Crystal & Symmetry & System & Functional & Magnetization M [Bohr magnetons per atom] \\
\hline
H$_{4}$NiO$_{2}$I$_{2}$ & Pmna & under 2.5 GPa pressure & LDA+U & 0.22 \\
TiMnTe$_{4}$ & C2/m & under 6 GPa pressure & optB88-vdW & 0.51 \\
Cu$_{3}$FeS$_{4}$ & I$\bar{4}$2m & - & r²SCAN & 0.38 \\
Mn$_{2}$Pt$_{3}$Ni$_{2}$ & Cm & - & optPBE-vdW & 1.33 \\
CaMnSb$_{2}$ & P4/nmm & +3% isotropic strain within the (001) plane & AM05 & 0.00 \\
VPt$_{3}$Se$_{4}$Te$_{4}$ & P3m1 & opposite spins on successive (10$\bar{1}$0) layers & HSE06+D3(BJ) & 0.00 \\
SrNiMnGe$_{2}$ & I$\bar{4}$m2 & - & r²SCAN & 0.65 \\
MnAs2Se2 & P-3m1 & - & rev-vdW-DF2+SOC & 0.43 \\